Computed values

With DFT-r2SCAN, we obtain for Ti₄Rh₅Al [No. 123] a formation energy of -0.88 eV/atom. Calculations on Zr10C9 [C2/c] with DFT-r2SCAN yield a formation energy of -0.99 eV/atom. With DFT-r2SCAN, we obtain for Na₂SrSn₄ [No. 15] a formation energy of -0.41 eV/atom. Calculations on Y₄CuTe₂Se [No. 10] with r2SCAN+rVV10 yield a formation energy of -1.36 eV/atom. With DFT-r2SCAN, we obtain for Sr₂Au₄In₂Al [No. 139] a formation energy of -0.57 eV/atom. With DFT-r2SCAN, we obtain for CrIr₂Zn [No. 123] a formation energy of -0.25 eV/atom. With r2SCAN+U, we obtain for CaCuO₂ [No. 65] a formation energy of -1.98 eV/atom. With DFT-r2SCAN, we obtain for SrCuAs₂O₇ [No. 14] a formation energy of -1.73 eV/atom.